Simulation summary

[r2SCAN+SOC] Sr2Pt3LiBi4 (space group P-4m2): mean atomic volume = 25.7 Å^3/atom